We ran LAK on r2SCAN geometries on an In atom (neighbours O at 2.06, 2.07, 2.13, 2.25, 2.28 and 2.31 Å; nearest metal Ga at 3.01 Å; 6.8 Å from the defect) at an O vacancy holding one H (charge 0; as H on metal; the missing O was bonded to 3 In; nearest metals In at 2.2 Å, In at 2.3 Å, In at 2.4 Å, Zn at 3.2 Å and In at 3.7 Å) in amorphous InGaZnO$_{4}$ with a low mass density of 4.75 g cm⁻³ (remark: not checked against measurements; a learned potential made the glass; it may ionize in a larger cell; the isotropic part lacks core polarization; this form is never the stable one in HSE06) and found that its isotropic ¹¹⁵In hyperfine coupling is 88.0 MHz, its principal ¹¹⁵In hyperfine value (smallest in size) is 86.0 MHz, its principal ¹¹⁵In hyperfine value (middle in size) is 87.0 MHz and its principal ¹¹⁵In hyperfine value (largest in size) is 90.0 MHz. When an In atom (neighbours O at 2.02, 2.04, 2.29, 2.30 and 2.31 Å; nearest metal Zn at 3.11 Å; 5.12 Å from the defect) at an O vacancy with one H 2.7 Å away (charge 0; as H on metal; the missing O was bonded to 3 In; the metals nearest to the vacant site are In at 1.7 Å, Zn at 2.4 Å, In at 2.5 Å, Zn at 2.5 Å and Zn at 3.2 Å) in amorphous In-Zn oxide (In:Zn = 2:1) is calculated with r²SCAN (remark: not checked against measurements; a learned potential made the glass; the structure isn't a minimum in HSE06; it may ionize in a larger cell; this method's Ga and In couplings were 30 to 70% too small in two measured radicals; the isotropic part lacks core polarization; this form is never the stable one in HSE06), the isotropic ¹¹⁵In hyperfine coupling is 24.3 MHz, the principal ¹¹⁵In hyperfine value (smallest in size) is 23.9 MHz, the principal ¹¹⁵In hyperfine value (middle in size) is 24.0 MHz and the principal ¹¹⁵In hyperfine value (largest in size) is 25.0 MHz.